Simulation summary

[DFT (r2SCAN)] Au2CaBaP2 in P-3m1: electric field gradient (EFG) V_zz at gold nuclei = 53.2 ×10²¹ V/m²
[r²SCAN+rVV10] PtY6Sb2 in P-62m: electric field gradient (EFG) V_zz at platinum nuclei = 28.2 ×10²¹ V/m², asymmetry parameter η of the Pt EFG tensor = 0.00
[DFT (r2SCAN)] Zn3AuZr3 in Imm2: electric field gradient (EFG) V_zz at gold nuclei = 35.9 ×10²¹ V/m², asymmetry parameter η of the Au EFG tensor = 0.13, modulus of the gold nuclear quadrupole coupling e²Qq/h = 475 MHz, highest nuclear quadrupole resonance frequency of gold = 238 MHz
[DFT (r2SCAN)] Cu3PtNi3 in P63/m: electric field gradient (EFG) V_zz at platinum nuclei = -2.23 ×10²¹ V/m², asymmetry parameter η of the Pt EFG tensor = 0.00
[DFT (r2SCAN)] Sr2CuAuP2 in P-6m2: electric field gradient (EFG) V_zz at gold nuclei = 61.4 ×10²¹ V/m², asymmetry parameter η of the Au EFG tensor = 0.00, modulus of the gold nuclear quadrupole coupling e²Qq/h = 812 MHz, highest nuclear quadrupole resonance frequency of gold = 406 MHz
[DFT (r2SCAN)] TiMnCo2Ir2Ga2 in P-4m2: electric field gradient (EFG) V_zz at iridium nuclei = -6.14 ×10²¹ V/m², asymmetry parameter η of the Ir EFG tensor = 0.61, modulus of the iridium nuclear quadrupole coupling e²Qq/h = 121 MHz, highest nuclear quadrupole resonance frequency of iridium = 64.2 MHz
[DFT (r2SCAN)] AuRhNi2 in P4/mmm: electric field gradient (EFG) V_zz at rhodium nuclei = -0.55 ×10²¹ V/m²
[DFT (r2SCAN)] PtSc2Si in P21/m: electric field gradient (EFG) V_zz at platinum nuclei = 41.8 ×10²¹ V/m², asymmetry parameter η of the Pt EFG tensor = 0.14
[DFT (r2SCAN)] IrPdPt3 in P-1: electric field gradient (EFG) V_zz at iridium nuclei = 1.85 ×10²¹ V/m², asymmetry parameter η of the Ir EFG tensor = 0.98, modulus of the iridium nuclear quadrupole coupling e²Qq/h = 36.5 MHz, highest nuclear quadrupole resonance frequency of iridium = 20.9 MHz
[DFT (r2SCAN)] IrMo2Ta3 in P4/mmm: electric field gradient (EFG) V_zz at iridium nuclei = -27.3 ×10²¹ V/m², asymmetry parameter η of the Ir EFG tensor = 0.00
[DFT (r2SCAN)] Pt3Ti2Hf3 in P63/mcm: electric field gradient (EFG) V_zz at platinum nuclei = 12.4 ×10²¹ V/m², asymmetry parameter η of the Pt EFG tensor = 0.35
[DFT (r2SCAN)] PaGaHgO5 in C2/c: electric field gradient (EFG) V_zz at mercury nuclei = -42.9 ×10²¹ V/m², asymmetry parameter η of the Hg EFG tensor = 0.86, modulus of the mercury nuclear quadrupole coupling e²Qq/h = 401 MHz, highest nuclear quadrupole resonance frequency of mercury = 224 MHz
[DFT (r2SCAN)] Pt4Rh4V in I4/mmm: electric field gradient (EFG) V_zz at platinum nuclei = -2.14 ×10²¹ V/m², asymmetry parameter η of the Pt EFG tensor = 0.03
[r²SCAN+rVV10] Y2LaAs2 in P4/mbm: electric field gradient (EFG) V_zz at yttrium nuclei = 3.76 ×10²¹ V/m², asymmetry parameter η of the Y EFG tensor = 0.05
[DFT (r2SCAN)] Zn16AuHf2 in R3m: electric field gradient (EFG) V_zz at gold nuclei = -6.97 ×10²¹ V/m², asymmetry parameter η of the Au EFG tensor = 0.00, modulus of the gold nuclear quadrupole coupling e²Qq/h = 92.2 MHz, highest nuclear quadrupole resonance frequency of gold = 46.1 MHz
[DFT (r2SCAN)] IrNiBaSi2 in I-4m2: electric field gradient (EFG) V_zz at iridium nuclei = 3.04 ×10²¹ V/m², asymmetry parameter η of the Ir EFG tensor = 0.00, modulus of the iridium nuclear quadrupole coupling e²Qq/h = 60.0 MHz, highest nuclear quadrupole resonance frequency of iridium = 30.0 MHz
[DFT (r2SCAN)] IrPdP in P4/nmm: electric field gradient (EFG) V_zz at iridium nuclei = 6.03 ×10²¹ V/m², asymmetry parameter η of the Ir EFG tensor = 0.00, modulus of the iridium nuclear quadrupole coupling e²Qq/h = 119 MHz, highest nuclear quadrupole resonance frequency of iridium = 59.5 MHz
[DFT (r2SCAN)] In3PtCa2 in P63/mmc: electric field gradient (EFG) V_zz at platinum nuclei = -0.33 ×10²¹ V/m², asymmetry parameter η of the Pt EFG tensor = 0.00
[DFT (r2SCAN)] Pt3LaGe in Cmcm: electric field gradient (EFG) V_zz at lanthanum nuclei = -0.99 ×10²¹ V/m², asymmetry parameter η of the La EFG tensor = 0.50, modulus of the lanthanum nuclear quadrupole coupling e²Qq/h = 4.92 MHz, highest nuclear quadrupole resonance frequency of lanthanum = 1.03 MHz
[DFT (r2SCAN)] CaIrSi2 in Cmcm: electric field gradient (EFG) V_zz at iridium nuclei = 17.2 ×10²¹ V/m², asymmetry parameter η of the Ir EFG tensor = 0.67
[DFT (r2SCAN)] IrTaHf in Pmmn: electric field gradient (EFG) V_zz at iridium nuclei = 28.7 ×10²¹ V/m², asymmetry parameter η of the Ir EFG tensor = 0.35, modulus of the iridium nuclear quadrupole coupling e²Qq/h = 567 MHz, highest nuclear quadrupole resonance frequency of iridium = 289 MHz
[DFT (r2SCAN)] Ti2CoPd9 in P4/mmm: electric field gradient (EFG) V_zz at titanium nuclei = -0.19 ×10²¹ V/m², asymmetry parameter η of the Ti EFG tensor = 0.08, modulus of the titanium nuclear quadrupole coupling e²Qq/h = 1.16 MHz, highest nuclear quadrupole resonance frequency of titanium = 0.248 MHz, electric field gradient (EFG) V_zz at cobalt nuclei = -7.32 ×10²¹ V/m², asymmetry parameter η of the Co EFG tensor = 0.01
[DFT (r2SCAN)] Gd3Ir in Pnma: electric field gradient (EFG) V_zz at iridium nuclei = 23.9 ×10²¹ V/m², asymmetry parameter η of the Ir EFG tensor = 0.54, modulus of the iridium nuclear quadrupole coupling e²Qq/h = 471 MHz, highest nuclear quadrupole resonance frequency of iridium = 247 MHz
[DFT (r2SCAN)] Ga3PtSc2 in Pmm2: electric field gradient (EFG) V_zz at platinum nuclei = 36.5 ×10²¹ V/m², asymmetry parameter η of the Pt EFG tensor = 0.20
[DFT (r2SCAN)] IrNi14Fe in Amm2: electric field gradient (EFG) V_zz at iridium nuclei = 3.83 ×10²¹ V/m², asymmetry parameter η of the Ir EFG tensor = 0.82, modulus of the iridium nuclear quadrupole coupling e²Qq/h = 75.6 MHz, highest nuclear quadrupole resonance frequency of iridium = 41.9 MHz
[DFT (r2SCAN)] Al2GaCa5 in I4/mcm: electric field gradient (EFG) V_zz at gallium nuclei = 2.26 ×10²¹ V/m², asymmetry parameter η of the Ga EFG tensor = 0.00, modulus of the gallium nuclear quadrupole coupling e²Qq/h = 9.36 MHz, highest nuclear quadrupole resonance frequency of gallium = 4.68 MHz, electric field gradient (EFG) V_zz at aluminum nuclei = -2.60 ×10²¹ V/m², asymmetry parameter η of the Al EFG tensor = 0.11
[r²SCAN+U] NpCrHgO6 in C2/c: electric field gradient (EFG) V_zz at mercury nuclei = -45.7 ×10²¹ V/m², asymmetry parameter η of the Hg EFG tensor = 0.22, modulus of the mercury nuclear quadrupole coupling e²Qq/h = 428 MHz, highest nuclear quadrupole resonance frequency of mercury = 216 MHz
[r²SCAN+rVV10] Na2Ir(OH)6 in P-1: electric field gradient (EFG) V_zz at iridium nuclei = -33.4 ×10²¹ V/m², asymmetry parameter η of the Ir EFG tensor = 0.63
[r²SCAN+rVV10] OsBr2Cl8 in C2/m: electric field gradient (EFG) V_zz at osmium nuclei = 18.3 ×10²¹ V/m², asymmetry parameter η of the Os EFG tensor = 0.29, modulus of the osmium nuclear quadrupole coupling e²Qq/h = 381 MHz, highest nuclear quadrupole resonance frequency of osmium = 193 MHz
[DFT (r2SCAN)] Pt6Sr2SiB in R-3m: electric field gradient (EFG) V_zz at platinum nuclei = -21.0 ×10²¹ V/m², asymmetry parameter η of the Pt EFG tensor = 0.02
[DFT (r2SCAN)] SnPtRh3 in P-1: electric field gradient (EFG) V_zz at platinum nuclei = 4.94 ×10²¹ V/m², asymmetry parameter η of the Pt EFG tensor = 0.64
[DFT (r2SCAN)] Sn3PtPd2La3 in P-62m: electric field gradient (EFG) V_zz at platinum nuclei = 4.16 ×10²¹ V/m², asymmetry parameter η of the Pt EFG tensor = 0.00